According to r²SCAN+rVV10, cubic Gd3InO6 [Ia-3] has a net magnetic moment μ of 0.00 μB/atom. At the r2SCAN level, tetragonal Ti2Co5BeB2 [P4/mbm] shows a net magnetic moment μ of 0.00 μB/atom. At the r2SCAN level, HoCo2Si2 [I4/mmm] (remark: 4f moments left out) shows a net magnetic moment μ of 0.00 μB/atom. At the HSE06 level, cubic Mg6GeO8 [Fm-3m] shows a net magnetic moment μ of 0.00 μB/atom. At the r²SCAN+rVV10 level, tetragonal LiZn2GaSe4 [I-4] shows a net magnetic moment μ of 0.00 μB/atom. According to PBEsol, Y3Au2 [P4/mbm] has a net magnetic moment μ of 0.00 μB/atom. According to rev-vdW-DF2, monoclinic AsTeSe [C2/m] has a net magnetic moment μ of 0.00 μB/atom. According to r2SCAN, orthorhombic yttrium monosilicide [Pnma] has a net magnetic moment μ of 0.00 μB/atom.